RPBE//rev-vdW-DF2 predicts that the elementary step SiCl2N(CH3)2* → SiClN(CH3)2* + Cl* on the Ni-terminated (100) surface of δ-Ni2Si (axes b < a < c) (remark: not checked against measurements) has a reaction energy (each species adsorbed separately) of -0.08 eV.
r²SCAN+rVV10 gives the 180° domain wall parallel to (11-20) in AlP (wurtzite, P6_3mc) (armchair inversion domain boundary) (remark: not checked against measurements) a wall energy of 250.6 mJ/m², a barrier for the whole wall to move one step of 250.5 mJ/m², a field that removes the barrier for the whole wall to move at 0 K of 31 MV/cm and a change in polarization across the wall of 184.6 μC/cm².
transition-state theory on rev-vdW-DF2//r²SCAN+rVV10 predicts that Mo(CO)6 adsorbed on a-WO3 surface (4.1 OH nm⁻²) representing the native oxide of tungsten (1.46 nm² supercell, gas pressure 10 Pa) (remark: not checked against measurements; one patch of a glass that a learned potential made) has a log10 of the equilibrium fractional coverage by the intact molecule, ignoring reactions (250 °C) of -9.2.
HSE06 (relaxed in HSE06) gives the Cl_O defect in a-In-Zn-O (In/Zn = 1/2) (in place of an O atom that was bonded to Zn at 1.95 and 2.03 Å and In at 2.12 and 2.51 Å, Fermi level at the bottom of the conduction band, with 1/2 Cl2 and 1/2 O2 as references) (remark: a learned potential made the glass; not checked against measurements; one site in one model; includes a lasting rearrangement of the glass) a formation energy (charge -1) of 2.43 eV.